Computed values

[HSE06] cubic LiZrPtGa (F-43m): computed min. direct gap = 2.374 eV